At the HSE06 ΔSCF on r2SCAN+rVV10 geometries level, a surface Si atom (bonded to 3 O, and to F of the adsorbate; 2.3 Å below the adsorbate-free surface's top heavy atom) beside reacted NF3 (split into CH3F2N (with CH3 from the slab, with no bond to the surface) and F (on Si)) on (101) surface of α-cristobalite SiO2 with Si-CH3 groups at a coverage of 4.9 nm⁻² (coverage 0.61 per nm²) (remark: its lab check passed, but had no case like this; other products may be lower) shows a core-level Si 2p3/2 binding energy (from the vacuum level of the adsorbate-free surface, calibrated to one measured line) of 108.14 eV and a core-level Si 2p3/2 binding-energy shift (relative to the substrate's own line) of 0.68 eV.
According to RPBE//r2SCAN+rVV10, the etch reaction NiCl2(s) + NH3(g) → NiCl2(NH3)(g) of NiCl2 (bulk) (space group R-3m) (remark: only r2SCAN+rVV10 has a lab check's verdict) has an overall reaction energy per atom removed of 0.04 eV.
According to ωB97M-V/SMD//B3LYP-D4, the third transition state in the aqueous oxidation of the Ga-P bond of GaCl2(H2O)-PH2 (a cluster model of GaP) by H2O2 (3 further explicit waters, etchant at 1 mol/L, multistep oxidation; at this point: Ga-O forms) has a Ga-P Wiberg bond order (bond to the leaving group) of 0.71, an intrinsic atomic orbital charge on the central Ga of 0.82 e, an intrinsic atomic orbital charge on the leaving P of 0.89 e and a Ga-O Wiberg bond order (forming bond) of 0.15.
According to r2SCAN+rVV10, one Au atom on free-standing monolayer 1H-WSe2 with O in place of one Se of the upper face (where it lands from below) has a Bader charge of Au of -0.14 e, a Hirshfeld moment of Au of 0.65 μB, a net spin moment of 1 μB and a shortest Au-Se distance of 2.50 Å.
According to ωB97X-D3(BJ), gaseous MgH2⁺ (doublet, in loosely held pieces, cation of: magnesium dihydride) has a zero-point energy of 0.317 eV.
At the optB88-vdW//r2SCAN+rVV10 level, the reaction O-[C4H12NSi]* + HfCl4 → O-HfCl3* + [C4H12NSi]Cl at a full inhibitor layer of bis(dimethylamino)dimethylsilane (bound by SiMe2(NMe2)2 + H* → SiC4H12N* + C2H7N; 1.7 per nm²), less one molecule per cell, on amorphous HfO2 with 6.7 OH per nm² (1.19 nm² cell) (remark: not checked against measurements; from a constrained structure, not a true saddle; one patch of a glass that a learned potential made; other bonds change too) shows a transition-state energy (relative to the separated reactants) of -0.29 eV and an activation barrier (from the adsorbed state) of 1.77 eV.
According to r2SCAN+rVV10//rev-vdW-DF2, B2* on Al/Sc-terminated Al3Sc(111) (remark: the same calculation in rev-vdW-DF2 missed its lab check; the surface itself rearranges; an adsorbed atom has sunk below the surface) has a formation energy (against BH3(g) and H2(g)) of -1.52 eV.
According to GGA-PBEsol, tetragonal (P42/nmc) Hf0.5Zr0.5O2 doped with 6.25 at.% Ti (cation basis) (clamped to the polar phase's (001) plane at 0% biaxial strain, in its own lowest orientation, one quasi-random Hf15Zr15Ti2O64 cell) (remark: not checked against measurements) has a shortest edge of the pseudocubic cell of 5.014 Å, a middle edge of the pseudocubic cell of 5.058 Å and a longest edge of the pseudocubic cell of 5.234 Å.
According to DD-PBE0, hydrogen interstitial (H_i) in low-density amorphous InGaZnO4, density 5.24 g/cc (remark: a learned potential made the glass; not checked against measurements) has a standard deviation over samples of the transition level (+1/-1, between each charge's most stable site, counting only the hydride at -1) of 0.14 eV.
At the RPBE level, the Σ61 (954)[-111] symmetric tilt grain boundary in bcc Mo (remark: the same calculation in r2SCAN missed its lab check) shows a grain boundary energy of 1.347 J/m².
According to ωB97X-D3(BJ), gaseous Ru(C2H4) (name: (ethylene)ruthenium) has a Hirshfeld charge on the Ru atom of 0.25 e, a Hirshfeld charge on the ethylene ligand of -0.25 e, a Hirshfeld spin population on the Ru atom of 1.97 and a Hirshfeld spin population on the ethylene ligand of 0.03.
According to HSE06 on r2SCAN geometries, a Zn atom (bonded to 4 O; 2.60 Å from the defect) at an O vacancy holding two H (charge +2; as one H on metal and a hydroxyl; the missing O was bonded to 1 Ga and 3 Zn; nearest metals Ga at 1.7 Å, Zn at 2.0 Å, Zn at 2.1 Å, Zn at 2.4 Å and Ga at 3.3 Å) in amorphous In-Ga-Zn oxide (In:Ga:Zn = 1:3:6) (remark: such values missed their lab check; a learned potential made the glass; includes a lasting rearrangement of the glass) has a quadrupole coupling C_Q of ⁶⁷Zn of 17.5 MHz.
According to HISS, V_O in a-In-Ga-Zn-O (In:Ga:Zn = 3:1:2) (mean over sites) (remark: a learned potential made the glass; leaves out levels buried in the valence band, so may be too shallow; some of its traps are shallow in r2SCAN, and may ionise in a larger cell) has a filled Kohn-Sham defect level relative to the conduction band minimum (charge 0) of -1.47 eV.
According to r2SCAN+rVV10//rev-vdW-DF2, MoOI(ads) → MoI(ads) + O(ads) on Si-terminated tetragonal MoSi2(112) (remark: the same calculation in rev-vdW-DF2 missed its lab check) has an activation barrier from the adsorbed reactant of 1.14 eV.
At the PBEsol ΔSCF on r2SCAN+rVV10 geometries level, a C atom (bonded to 3 H and S) of intact adsorbed MeSO3H on pristine ruthenium (0001) substrate (coverage 0.99 per nm²) (remark: its lab check passed, but had no case like this; at best metastable, as a reacted form is lower; the hole is probably overscreened in this small cell; a charge-transfer final state, so the main line may lie higher) shows a core-level C 1s binding energy (from the Fermi level, calibrated to one measured line) of 286.78 eV.
At the r²SCAN level, Si on Ta's site at the top of the slip by 1/2[1-11] on (110) in elemental tantalum (Ta) (space group Im-3m, No. 229) (remark: not checked against measurements) shows a segregation energy (on the site nearest the fault plane, negative if bound) of -0.377 eV and a change in the fault energy per 1% of sites (estimated for a dilute random solution) of -10.4 mJ/m².
According to GGA-PBEsol, the fcc Cu Σ13 (431)[-111] symmetric tilt grain boundary containing Al (one solute atom per 0.98 nm²) (remark: only its sign in r2SCAN was checked against measurements) has a Rice-Wang change in the work of separation per solute atom (negative if embrittling) (solute at its most stable site on either fracture surface) of 0.07 eV.
According to rev-vdW-DF2, Si2I6 as a crystalline solid (molecular crystal, space group Pnma, 4 formula units per primitive cell) has a density of 4.146 g/cm³, a shortest lattice constant of 7.802 Å, a middle lattice constant of 12.375 Å, a longest lattice constant of 13.567 Å and a lowest optical phonon wavenumber at Γ of 19 cm-1.
At the r2SCAN+rVV10 level, Pca2₁ HfO2 with 3.12% Be on cation sites, compensated by vacancies on 1.56% of O sites (stress-free, one quasi-random Hf31BeO63 cell) (remark: not checked against measurements) shows a mean optical permittivity of 4.65.
At the r2SCAN+rVV10 + spin-orbit coupling level, the Sn vacancy in free-standing puckered monolayer SnSe (remark: depends on the cell's size; one charge is never the lowest in HSE06 (negative U); such values missed their lab check) shows a transition level above valence band (0/-1) of 0.33 eV, a transition level below conduction band (0/-1) of 0.97 eV and a transition level relative to the vacuum level (0/-1) of -4.32 eV.
According to transition-state theory on HSE06-D3(BJ)//r2SCAN+rVV10, the reaction SiMe3Cl → SiC3H9* + Cl* (SiMe3Cl = chlorotrimethylsilane) on non-crystalline Al2O3 with 7.2 surface OH groups per square nanometer (1.11 nm² cell, gas at 10 Pa) (remark: r2SCAN+rVV10 missed its lab check on sticking probabilities; one patch of a glass that a learned potential made; the slab has a lower form; with estimated vibrations) has a log10 of the rate constant of the reaction from the adsorbed state in s⁻¹ (250 °C) of 2.6.
At the r2SCAN+rVV10 level, the reaction P=O + NH3 → P(NH2)-OH of one molecule with one P=O bond in BPSG dielectric containing three boron and two phosphorus atoms per 14 silicon atoms (represented by Si28B6P4O75) (at one 1.45 Å bond picked as typical, with the attacked P bonded to O at 1.45, O at 1.57, O at 1.57 and O at 1.60 Å, and the double bond's O to 1 P, before the molecule comes) (remark: the glass is a bond-switching model) shows a Bader charge of the attacked P of 3.74 e and a Bader charge of the double bond's O of -1.45 e.
According to r2SCAN+rVV10, the reaction Ti(acac)4* → Ti vacancy + Ti(acac)4(g) at a top Ti atom (originally bonded to 4 O and 2 F) on fluorinated anatase TiO2(101), with 10.3 F per nm² (1.16 nm² cell) (remark: not checked against measurements; crowded by its periodic images) has a desorption energy of the etch product of 3.42 eV.
According to PBE0-D3(BJ)//ωB97X-D3(BJ), the ligand redistribution RhCl(CO)2(g) + Al(CH3)3(g) → Rh(CH3)(CO)2(g) + Al(CH3)2Cl(g) (remark: not checked against measurements) has a reaction enthalpy at 298 K of -32.4 kJ/mol.